Computed values

YPtIn (space group P-62m, No. 189) by r2SCAN meta-GGA -> theoretical density 10.18 g cm⁻³, energy above the lowest-energy combination of other phases -72 meV per atom, cohesive energy Ec 5.19 eV per atom, DOS(EF) 0.81 per eV per atom
SmOCl (space group P4/nmm) by a photodiode's simulation (drift-diffusion, with HSE06's gap and AMSET on r2SCAN's bands) -> photodiode 3 dB bandwidth 0.39 GHz, product of 3 dB bandwidth and QE 0.00 GHz, photodiode saturation current density 146.0 A/cm², quantum efficiency η at λ = 193 nm 1 %
BiIrO4 (space group P2_1/c, No. 14) by r2SCAN meta-GGA -> volume 12.6 Å^3/atom
KTaB2O6 (space group Pmn2_1, No. 31) by HSE06 hybrid DFT -> E_f -2.67 eV per atom